With r²SCAN, we obtain for AsBi2PSc4 (No. 10) (biaxially strained by -2% in the (010) plane) a V/N of 22.6 Å³/atom.

Experimentally, Ag2FeGeSe4 (phase not stated) has a formation enthalpy of -221.1 kJ/mol, or -0.2864 eV/atom (298 K, second of two phase regions, EMF of galvanic cells). With HSE06, we obtain for Ag2FeGeSe4 (No. 31) (remark: not the ground state) an E_form of -0.40 eV/atom.

With DD-r²SCANH, we obtain for AgGdOSe (No. 129) a calculated band-gap energy of 2.22 eV.

Calculations on AuInNi2Sn4 (No. 164) with PBEsol yield a V/N of 20.3 Å³/atom.